Crystal & Case & Theory & Remark & Estimated final outward KE of ejected C following a recoil of 19.69 eV [eV] & Estimated final outward KE of ejected C following a recoil of 20.77 eV [eV] \\
\hline
Si–H-terminated 4H-SiC(0001) (one H on each outermost Si) & recoil ejection of C from the surface, kick 25° from the outward normal at a random open azimuth to the C atom with 4 C-Si bonds to the surface, 2.10 Å below the highest atom, 0.98 nm² cell at 0 K & r²SCAN molecular dynamics & not checked against measurements & 0.33 & 1.24 \\